{"formula": "AlN", "case": "complex formed by Hf replacing Al and a native N interstitial, charge +1, spin 1/2, about C1 symmetry, nucleus: Al with 4 N at 1.80 to 1.86 Å, 1.8 Å from the atom with the most spin", "xc": "HSE06", "remark": "the isotropic part lacks core polarization", "smallest-magnitude principal component of A(²⁷Al) [MHz]": -2.91, "intermediate-magnitude principal value of the ²⁷Al hyperfine tensor [MHz]": -8.67, "largest-magnitude principal value of the ²⁷Al hyperfine tensor [MHz]": -9.29}
{"formula": "sapphire (Al₂O₃)", "case": "Ni interstitial, charge -1, spin 1/2, about C1 symmetry, nucleus: Al with 5 O at 1.79 to 2.15 Å and 1 Ni at 2.18 Å, 2.18 Å from the atom with the most spin", "xc": "HSE06", "remark": "this charge is never the stable one; the isotropic part lacks core polarization", "smallest-magnitude principal component of A(²⁷Al) [MHz]": 114, "intermediate-magnitude principal value of the ²⁷Al hyperfine tensor [MHz]": 114, "largest-magnitude principal value of the ²⁷Al hyperfine tensor [MHz]": 122}